DFT results

Crystal; Space group; System; Theory; Remark; Result
supported Cu_4 cluster on bare TaC(100); -; without surface reaction; PBEsol; the same calculation in r2SCAN+rVV10 missed its lab check; energy of the heaped or upright form less the flat-lying form 0.69 eV
Ni2Al3; P-3m1, #164; native nickel interstitial (Ni_i); r2SCAN; -; "relaxation volume (180-site supercell) 2.1 Å³; distance from the defect atom to the nearest Al atom 2.49 Å; Bader charge of the Ni defect atom -1.51 e"
amorphous In-Zn-O with In:Zn = 2:1; -; "In atom (neighbours O at 2.10, 2.14, 2.20, 2.23 and 2.25 Å; nearest metal In at 3.07 Å; 3.64 Å from the defect) at interstitial H (charge 0; as H on metal; nearest metals Zn at 1.7 Å, Zn at 2.4 Å, In at 2.8 Å, In at 3.1 Å and Zn at 3.2 Å)"; r2SCAN; "a learned potential made the glass; the structure isn't a minimum in HSE06; this method's Ga and In couplings were 30 to 70% too small in two measured radicals; the isotropic part lacks core polarization; this form is never the stable one in HSE06"; "isotropic ¹¹⁵In hyperfine coupling -26.8 MHz; principal ¹¹⁵In hyperfine value (smallest in size) -24.6 MHz; principal ¹¹⁵In hyperfine value (middle in size) -27.5 MHz; principal ¹¹⁵In hyperfine value (largest in size) -28.3 MHz"
C; P63/mmc; graphitic structure, in tension along [0001], other stresses relaxed; r²SCAN+rVV10; -; "strain energy (at 15% tensile strain) 13.6 meV/atom; strain energy (at 17.5% tensile strain) 16.7 meV/atom; strain energy (at 20% tensile strain) 19.8 meV/atom; strain energy (at 22.5% tensile strain) 22.8 meV/atom"
gas-phase dissociative electron attachment e⁻ + Si(CH2SiMe3)Cl3 → Si(CH2SiMe3)Cl2⁻ + Cl; -; -; PBE0-D3(BJ)//ωB97X-D3(BJ); not checked against measurements; thermochemical threshold energy at 0 K 2.59 eV
reaction [Al(C2O4)(H2O)4]⁺(aq) ⇌ [Al(C2O4)(OH)(H2O)3](aq) + H⁺(aq); -; ligand, in any protonation state: oxalate; LC-ωPBE-D3(BJ)/SMD//B3LYP-D4 with no outer waters and a literature proton hydration energy; "the same calculation in ωB97M-V/SMD missed its lab check; the method's mean absolute error on like measurements is 4.1 log units"; pKa at 25 °C 1.8
alpha-alumina; -; erbium dopant on an aluminum site (Er_Al), with 1 × 10²⁰ cm⁻³ of charge-neutral defects; r²SCAN + T-matrix and Boltzmann transport; this method missed its lab check; "mean phonon-defect scattering rate from the mass change alone (2 THz) 3.1 ns⁻¹; mean phonon-defect scattering rate from the mass change alone (3 THz) 41 ns⁻¹; mean phonon-defect scattering rate from the mass change alone (4 THz) 490 ns⁻¹; mean phonon-defect scattering rate from the mass change alone (6 THz) 96 ns⁻¹; mean phonon-defect scattering rate from the mass change alone (8 THz) 72 ns⁻¹; mean phonon-defect scattering rate from the mass change alone (12 THz) 43 ns⁻¹"
amorphous SiO2 film surface with an areal OH density of 4.1/nm²; -; reaction O-H* + HfCp(OMe)3 → O-Hf(C5H5)(OMe)2* + MeOH (HfCp(OMe)3 = (cyclopentadienyl)trimethoxohafnium), 1.45 nm² supercell; HSE06-D3(BJ)//r²SCAN+rVV10; "r2SCAN+rVV10 missed its lab check on barriers; one patch of a glass that a learned potential made; the slab has a lower form"; "activation barrier (from the adsorbed state) 0.41 eV; transition-state energy (relative to the separated reactants) -1.17 eV"
the third transition state in the aqueous cleavage of the Si-O bond of Si(OH)2F-OSi(OH)3 (a cluster model of SiO2) by water (helped by NH4⁺); -; "3 further explicit waters, etchant at 1 mol/L, associative path; at this point: H transfer"; ωB97M-V/SMD//B3LYP-D4; -; "Si-O Wiberg bond order (bond to the leaving group) 0.40; intrinsic atomic orbital charge on the central Si 1.92 e; intrinsic atomic orbital charge on the leaving O -0.93 e"
the gas-phase dissociative ionization e⁻ + SiMe2(OH) → SiMe(OH) + CH3⁺ + 2 e⁻; -; -; r²SCAN-D4//ωB97X-D3(BJ); not checked against measurements; thermochemical threshold energy at 0 K 12.48 eV
bare W(110) versus amorphous Si3N4 with 4.3 NH2 and 4.3 NH per nm²; -; "initial uptake of tetrakis(dimethylamido)molybdenum after the inhibitor acetic acid (100 Pa; a full layer wherever it stays), precursor at 10 Pa"; transition-state theory on rev-vdW-DF2//r²SCAN+rVV10 (no better than guessing on published processes); "this method missed its lab check on sticking probabilities; first steps on ideal surfaces, not a film's selectivity; one patch of a glass that a learned potential made; the reference surface relaxed to a lower form; the slab has a lower form; this approach missed its lab check on selectivity; uptake on Si3N4 may be too low; uptake on W(110) is rough"; "log10 of the uptake rate on W(110) over that on Si3N4 (150 °C) -39.4; log10 of the uptake rate on W(110) over that on Si3N4 (250 °C) -32.5; log10 of the uptake rate on W(110) over that on Si3N4 (350 °C) -27.8"
N on S's site beside N on S's site in the same plane in free-standing monolayer 2H-MoS2; -; -; rev-vdW-DF2; not checked against measurements; binding energy (positive if they attract) (between neutral defects) 0.26 eV